| Crystal | Symmetry | Functional | Density [g/cm³] | Energy above competing phases [meV/atom] | Cohesive energy [eV/atom] | States at Fermi level [per eV per atom] |
|---|---|---|---|---|---|---|
| YZr4N4 | I4/m, No. 87 | r²SCAN | 6.71 | 36 | 6.84 | 0.34 |